The point defect Sb_Bi^{0} (site 1 of 2) in a sheet of Bi2InSbTe6 (20-atom cell) was studied in DFT-PBEsol, where its calculated widest gap near the Fermi level equals 0.287 eV and its calculated gap between filled and empty levels equals 0.287 eV.
Within DFT-PBEsol, the (11-20) surface of Sn2CGe (space group R3m) (5.9 Å film) is found to have an ionization energy of 4.39 eV.